Computed values

When Zr3O5Se [Pmmn] is calculated with r²SCAN+rVV10, the elastic shear modulus is 68 GPa and the Young modulus is 167 GPa.
We ran r2SCAN on Fe3AlN4 [P-43m] and found that its elastic shear modulus is 76 GPa and its Young modulus is 199 GPa.
We ran r2SCAN on Ca4N2ClF [R-3m] and found that its elastic shear modulus is 45 GPa and its Young modulus is 111 GPa.
When K2Nb3SbO11 [P-1] is calculated with r2SCAN, the elastic shear modulus is 96 GPa and the Young modulus is 242 GPa.
We ran r2SCAN on Ta2NbO8 [P-1] and found that its elastic shear modulus is 64 GPa and its Young modulus is 174 GPa.
When Co2ZrAl [Fm-3m] is calculated with r2SCAN, the elastic shear modulus is 99 GPa and the Young modulus is 244 GPa.
When LiCuIn2Te4 [I-4] is calculated with r²SCAN+rVV10, the elastic shear modulus is 16 GPa and the Young modulus is 42 GPa.
When CrAl15C12 [R3m] is calculated with PBEsol, the elastic shear modulus is 95 GPa and the Young modulus is 238 GPa.
We ran r2SCAN on aluminum phosphate (AlPO4) [Cc] and found that its elastic shear modulus is 17 GPa and its Young modulus is 45 GPa. In experiments on AlPO4 (α-quartz type, P3121), the shear modulus is 33.02 GPa (298 K, Hill average from single-crystal constants, ultrasonic pulse).
We ran r2SCAN on GdRuO4 [Pca2_1] and found that its elastic shear modulus is 71 GPa and its Young modulus is 187 GPa.
We ran r2SCAN on Ni2NbSn [Fm-3m] and found that its elastic shear modulus is 49 GPa and its Young modulus is 134 GPa.
When Cu5FeAl2Cr2O10 [C2/m] is calculated with r²SCAN+U, the elastic shear modulus is 64 GPa and the Young modulus is 172 GPa.
When V4MnCo3 [Im-3m] is calculated with r2SCAN, the elastic shear modulus is 108 GPa and the Young modulus is 276 GPa.
We ran r2SCAN on BaCo2Ge2 [I4/mmm] and found that its elastic shear modulus is 36 GPa and its Young modulus is 90 GPa.
We ran r2SCAN on VCrH4 [P4/mmm] and found that its elastic shear modulus is 85 GPa and its Young modulus is 205 GPa.
When Zr3NbNi2 [Fd-3m] is calculated with r2SCAN, the elastic shear modulus is 38 GPa and the Young modulus is 103 GPa.